DFT results

With vdW-DF2, we obtain for GeC in #44 (remark: doubtful: it includes the strain energy of another functional's geometry) an enthalpy of formation of 1.26 eV/atom.
With MS2, we obtain for ZrPd2Co in #123 an atomic volume of 14.9 Å3/atom.